formula & case & method & remark & Al 2p3/2 core ionization energy (relative to the vacuum level of the surface with no adsorbate, calibrated using one experimental peak) [eV] \\
\hline
hydroxylated α-Al2O3(0001), with 15.3 bridging OH per nm² & Al atom (bonded to 3 C, and to O of the surface) of intact adsorbed AlEt3, coverage 0.73 per nm² & PBEsol ΔSCF on r2SCAN+rVV10 geometries & its lab check passed, but had no case like this; its calibration, in a metal, may not carry over & 76.56 \\